With rev-vdW-DF2, we obtain for CF2CCHC(CF2)OH* → CF2CCHC(CF2)O* + H* on the Al-terminated θ-CuAl2(001) surface (remark: the surface itself rearranges) an abs(ν_imag) at the TS, rigid slab of 1266 cm-1 and a zero-point energy correction to the forward activation energy of -0.21 eV.